intermetallic MgRhCu2 (I-4m2, no. 119) by rSCAN => average volume per atom 13.3 Å3/atom
Ta6O (C2/m), -2.4% biaxial strain in the (001) plane by SevenNet-0 (machine-learned potential) (remark: without LO-TO splitting) => maximum zone-center phonon frequency (no LO-TO splitting) 322 1/cm
Mn2SnNi9 (P-3m1) by MACE-MPA-0 (machine-learned potential) => bulk modulus B 183 GPa
HfPd4Au (F-43m) by PBEsol => bulk modulus B 195 GPa
Cd2MnSe3 (cadmium manganese selenide) (P63mc, no. 186), lattice parameters set to Cd2MnS3 values by PBEsol => net magnetization 0.82 μB/atom
intermetallic Sr4ZnAl (P4/mmm, no. 123) by r2SCAN (remark: doubtful) => N(E) within ~0.2 eV of E_F 0.749 states/eV per atom
TiWS2Te2 (P-6m2, no. 187) by SCAN (remark: doubtful: it includes the strain energy of another functional's geometry) => heat of formation -0.69 eV per atom
Mg2GeSe4 (Fd-3m, no. 227) by r2SCAN => heat of formation -0.87 eV per atom
BaCaMo2N2 (barium calcium molybdenum nitride) (P-4m2, no. 115) by PBEsol => ν_VRH 0.304, speed of sound (longitudinal, polycrystalline) 5.228 km/s, transverse wave speed c_T in a polycrystalline solid 2.776 km/s, Debye temperature (elastic) 349.0 K
RaMgBiH (P3m1) by r2SCAN (remark: without LO-TO splitting) => maximum zone-center phonon frequency (no LO-TO splitting) 1066 1/cm
cooperite (PtS) by PBEsol => bulk modulus B 149 GPa
SrAlB2O6 (R-3, no. 148), lattice parameters set to SrInB2O6 values by PBEsol => lowest zone-center optical phonon frequency (negative if imaginary) -42.56 1/cm